Calculated properties

According to DFT-r2SCAN, FePd₇ (I4/mmm, No. 139) has a shear modulus of 65.9 GPa, a Young's modulus of 177 GPa, a Poisson ratio of 0.34, a density of 11.3 g/cm³, a hydrostatic bulk modulus of 185 GPa and a universal anisotropy index of 0.79.
According to DFT-r2SCAN, BaAsF₅ (Pbcm, No. 57) has an elastic constant (C11) of 45.7 GPa, an elastic constant (C12) of 14.2 GPa, an elastic constant (C13) of 19.8 GPa, an elastic constant (C22) of 40.2 GPa, an elastic constant (C23) of 15.1 GPa and an elastic constant (C33) of 57.7 GPa.